| crystal | system | theory | remark | result |
|---|---|---|---|---|
| SiC (polytype 4H, P63mc) with 7.6×10²⁰ cm⁻³ of P impurities at 1.56% occupancy of the C sublattice | neutral dopant in a periodic supercell, hexagonal site with 4 Si neighbors, undoped r2SCAN lattice parameters, 3m site symmetry, without SOC | HSE06 on r2SCAN geometries | not checked against measurements | calculated Eg (undoped host) 3.136 eV |
| Ga-doped 3C-SiC (F-43m) with 6.25% of the C sites substituted (3.0×10²¹ cm⁻³) | periodic dopants in charge state q = 0, undoped lattice parameters from r2SCAN, w/o SOC | DFT-r2SCAN | not checked against measurements | calculated Eg (undoped host) 1.720 eV |
| 4H-SiC (space group P6₃mc) in which N replaces 2.78% of the C atoms (1.3×10²¹ cm⁻³) | neutral dopant in a periodic supercell, hexagonal site with 4 Si neighbors, undoped r2SCAN lattice parameters, 3m site symmetry, without SOC | HSE06 on r2SCAN geometries | not checked against measurements | calculated Eg (undoped host) 3.137 eV |
| InGaZnO4:Nb (R3m, 11.1% substitution on the Ga site, [Nb] = 1.4×10²¹ cm⁻³) | Ga and Zn on separate crystal planes, periodically arranged neutral dopants, cell fixed to the undoped r2SCAN one, site point group m, spin-orbit interaction omitted | TASK on r2SCAN geometries | not checked against measurements | calculated Eg (undoped host) 2.671 eV |
| In2O3 in the Ia-3 structure with 3.12% substitution of In by Sb (9.5×10²⁰ cm⁻³) | dopants: neutral and periodic, site neighbors: 6 O, lattice: undoped r2SCAN, site symmetry: -3, SOC: off | DFT-r2SCAN | not checked against measurements | calculated Eg (undoped host) 1.647 eV |
| S-substituted InP (F-43m, 1.56% S occupancy on the P site, 3.1×10²⁰ cm⁻³) | periodic impurity array (q = 0), undoped r2SCAN+rVV10 latt. params., w/o SOC | LAK on r2SCAN geometries | not checked against measurements | calculated Eg (undoped host) 1.599 eV |
| SiC (polytype 4H, P63mc) with 3.8×10²⁰ cm⁻³ of Al impurities at 0.781% occupancy of the Si sublattice | neutral dopant in a periodic supercell, hexagonal site with 4 C neighbors, undoped r2SCAN lattice parameters, 3m site symmetry, without SOC | TASK on r2SCAN geometries | not checked against measurements | calculated Eg (undoped host) 2.955 eV |
| phosphorus-doped germanium (Fd-3m) with a substitutional dopant concentration of 3.4×10²⁰ cm⁻³ (0.781 at.%) | periodic charge-neutral doping, pristine r2SCAN lattice constants, SOC not included, using the L-valley conduction band edge | HSE06 on r2SCAN geometries | not checked against measurements; the band edge that is followed isn't the host's outermost in this method | calculated Eg (undoped host) 0.736 eV |
| 4H-SiC (space group P6₃mc) in which As replaces 2.08% of the Si atoms (1.0×10²¹ cm⁻³) | neutral dopant in a periodic supercell, quasi-cubic site with 4 C neighbors, undoped r2SCAN lattice parameters, 3m site symmetry, without SOC | LAK on r2SCAN geometries | not checked against measurements | calculated Eg (undoped host) 3.008 eV |
| Tl-substituted SiGe (F-43m, 3.12% Tl occupancy on the Si site, 7.3×10²⁰ cm⁻³) | ordered alloy supercell, periodic charge-neutral doping, pristine r2SCAN lattice constants, SOC not included | TASK on r2SCAN geometries | not checked against measurements | calculated Eg (undoped host) 1.105 eV |
| Ga-substituted SiGe (F-43m, 3.12% Ga occupancy on the Ge site, 7.3×10²⁰ cm⁻³) | ordered alloy supercell, periodic charge-neutral doping, pristine r2SCAN lattice constants, SOC not included | LAK on r2SCAN geometries | not checked against measurements | calculated Eg (undoped host) 1.112 eV |
| 2H-WS2 (P63/mmc) with Ta on 4.17% of the W sites (7.7×10²⁰ cm⁻³) | bulk layered crystal, periodic array of neutral dopants, at the undoped r2SCAN+rVV10 lattice, no spin-orbit coupling | TASK on r2SCAN+rVV10 geometries | not checked against measurements | calculated Eg (undoped host) 1.374 eV |
| 4H-SiC (P63mc) with Al on 1.56% of the C sites (7.6×10²⁰ cm⁻³) | periodic array of neutral dopants, site beside 4 Si (hexagonal), at the undoped r2SCAN lattice, site symmetry 3m, no spin-orbit coupling | HSE06 on r2SCAN geometries | not checked against measurements | calculated Eg (undoped host) 3.136 eV |
| GaAs (F-43m) with 6.25% of the Ga atoms replaced by Cd (1.4×10²¹ cm⁻³) | periodic dopants in charge state q = 0, undoped lattice parameters from r2SCAN, w/o SOC | DFT-r2SCAN | not checked against measurements | calculated Eg (undoped host) 0.925 eV |
| N-doped 3C-SiC (F-43m) with 6.25% of the C sites substituted (3.0×10²¹ cm⁻³) | periodic dopants in charge state q = 0, undoped lattice parameters from r2SCAN, w/o SOC | LAK on r2SCAN geometries | not checked against measurements | calculated Eg (undoped host) 2.134 eV |
| SiGe (F-43m) with 6.25% of the Ge atoms replaced by Pb (1.5×10²¹ cm⁻³) | ordered alloy supercell, periodic charge-neutral doping, pristine r2SCAN lattice constants, SOC not included | LAK on r2SCAN geometries | not checked against measurements | calculated Eg (undoped host) 1.112 eV |
| Si3Ge (P-4m2) with N on 6.25% of the Ge sites (7.5×10²⁰ cm⁻³) | ordered alloy, periodic array of neutral dopants, at the undoped r2SCAN lattice, site symmetry m, no spin-orbit coupling | HSE06 on r2SCAN geometries | not checked against measurements | calculated Eg (undoped host) 0.907 eV |
| monoclinic β polymorph of Ga2O3 (C2/m) with Ga-site Ce doping (site fraction 4.17%, dopant density 1.6×10²¹/cm³) | periodically repeated neutral dopants, site with 6 O neighbors and point symmetry m, r2SCAN lattice constants of the pristine host, no SOC | HSE06 on r2SCAN geometries | not checked against measurements | calculated Eg (undoped host) 4.149 eV |
| Si3Ge (P-4m2) with N on 12.5% of the Ge sites (1.5×10²¹ cm⁻³) | ordered alloy, periodic array of neutral dopants, at the undoped r2SCAN lattice, site symmetry m, no spin-orbit coupling | HSE06 on r2SCAN geometries | not checked against measurements | calculated Eg (undoped host) 0.905 eV |
| SiC (polytype 4H, P63mc) with 7.6×10²⁰ cm⁻³ of Bi impurities at 1.56% occupancy of the Si sublattice | neutral dopant in a periodic supercell, quasi-cubic site with 4 C neighbors, undoped r2SCAN lattice parameters, 3m site symmetry, without SOC | HSE06 on r2SCAN geometries | not checked against measurements | calculated Eg (undoped host) 3.136 eV |
| N-substituted SiGe (F-43m, 3.7% N occupancy on the Ge site, 8.7×10²⁰ cm⁻³) | ordered alloy phase, neutral dopant superlattice, r2SCAN cell parameters of the undoped host, 3m symmetry at the dopant, SOC excluded | LAK on r2SCAN geometries | not checked against measurements | calculated Eg (undoped host) 1.111 eV |
| SnO2:Mo (P42/mnm, 2.08% of Sn sites, [Mo] = 5.7×10²⁰ cm⁻³) | periodic dopants in charge state q = 0, undoped lattice parameters from r2SCAN, w/o SOC | TASK on r2SCAN geometries | not checked against measurements | calculated Eg (undoped host) 2.654 eV |
| Ge (Fd-3m) with C on 1.85% of the Ge sites (8.1×10²⁰ cm⁻³) | periodic array of neutral dopants, at the undoped r2SCAN lattice, no spin-orbit coupling, conduction band edge taken at L | HSE06 on r2SCAN geometries | not checked against measurements; the band edge that is followed isn't the host's outermost in this method | calculated Eg (undoped host) 0.752 eV |
| SiC (polytype 4H, P63mc) with 7.6×10²⁰ cm⁻³ of Ge impurities at 1.56% occupancy of the Si sublattice | neutral dopant in a periodic supercell, hexagonal site with 4 C neighbors, undoped r2SCAN lattice parameters, 3m site symmetry, without SOC | TASK on r2SCAN geometries | not checked against measurements | calculated Eg (undoped host) 2.955 eV |
| boron-doped silicon (Fd-3m) with a substitutional dopant concentration of 3.9×10²⁰ cm⁻³ (0.781 at.%) | periodic dopants in charge state q = 0, undoped lattice parameters from r2SCAN, w/o SOC | DFT-r2SCAN | not checked against measurements | calculated Eg (undoped host) 0.779 eV |
| tin-doped silicon (Fd-3m) with a substitutional dopant concentration of 9.2×10²⁰ cm⁻³ (1.85 at.%) | periodic dopants in charge state q = 0, undoped lattice parameters from r2SCAN, w/o SOC | TASK on r2SCAN geometries | not checked against measurements | calculated Eg (undoped host) 1.024 eV; calculated eigenvalue gap between occupied and empty bands of the doped system on the k-mesh used 0.960 eV |
| Bi-doped 3C-SiC (F-43m) with 3.12% of the C sites substituted (1.5×10²¹ cm⁻³) | periodic dopants in charge state q = 0, undoped lattice parameters from r2SCAN, w/o SOC | LAK on r2SCAN geometries | not checked against measurements | calculated Eg (undoped host) 2.134 eV |
| 4H-SiC (space group P6₃mc) in which Sb replaces 2.08% of the Si atoms (1.0×10²¹ cm⁻³) | neutral dopant in a periodic supercell, hexagonal site with 4 C neighbors, undoped r2SCAN lattice parameters, 3m site symmetry, without SOC | HSE06 on r2SCAN geometries | not checked against measurements | calculated Eg (undoped host) 3.136 eV |
| tellurium-doped silicon (Fd-3m) with a substitutional dopant concentration of 7.7×10²⁰ cm⁻³ (1.56 at.%) | periodic dopants in charge state q = 0, undoped lattice parameters from r2SCAN, w/o SOC | LAK on r2SCAN geometries | not checked against measurements | calculated Eg (undoped host) 1.137 eV |
| InGaZnO4 (R3m) with Zr on 11.1% of the Ga sites (1.4×10²¹ cm⁻³) | crystal with Ga and Zn in separate layers, periodic array of neutral dopants, at the undoped r2SCAN lattice, no spin-orbit coupling | LAK on r2SCAN geometries | not checked against measurements | calculated Eg (undoped host) 1.981 eV |
| 4H-SiC (space group P6₃mc) in which In replaces 2.08% of the C atoms (1.0×10²¹ cm⁻³) | neutral dopant in a periodic supercell, hexagonal site with 4 Si neighbors, undoped r2SCAN lattice parameters, 3m site symmetry, without SOC | LAK on r2SCAN geometries | not checked against measurements | calculated Eg (undoped host) 3.008 eV |
| Si3Ge (P-4m2) with As on 4.17% of the Si sites (1.5×10²¹ cm⁻³) | ordered alloy, periodic array of neutral dopants, site beside 2 Si and 2 Ge, at the undoped r2SCAN lattice, site symmetry mm2, no spin-orbit coupling | DFT-r2SCAN | not checked against measurements | calculated Eg (undoped host) 0.553 eV |